First-principles data

Li3Ni2Al3O8 (C2/m, no. 12) by r2SCAN+U => net magnetic moment μ 0.00 μ_B/atom
Zn8B12O25 (P-43m, no. 215) by r2SCAN+rVV10 => shear modulus μ 93 GPa, E 236 GPa
ordered Rb0.875Li0.125Si (Pa-3, no. 205) by r²SCAN => ΔHf -0.16 eV per atom
MnAs (Fm-3m) by r²SCAN => ΔHf -0.40 eV per atom [experiment: MnAs (P63/mmc): formation enthalpy -56.9 kJ/mol (298.15 K)]
Zr5Ge3O16 (I-4, no. 82) by HSE06 => calculated Eg 5.72 eV
PdGe7V8O32 (Fmm2, no. 42) by r2SCAN+U => largest atomic magnetic moment 0.82 μ_B, μ0M 0.00 T, lowest energy among non-FM spin configurations, referenced to FM -4 meV per magnetic atom
GeSi (R-3m) by r²SCAN => shear modulus μ 63 GPa, E 151 GPa
Mg32TeSe25S6 (21-30) (P3m1, no. 156) by r²SCAN => surface energy γ 0.53 J m-2